Computed values

| Crystal | Space group | Theory | Formation energy [eV/atom] |
|---|---|---|---|
| IrPSe | #29 | rev-vdW-DF2 | -0.66 |
| CrWCl$_{6}$ | #162 | r2SCAN+U | -1.20 |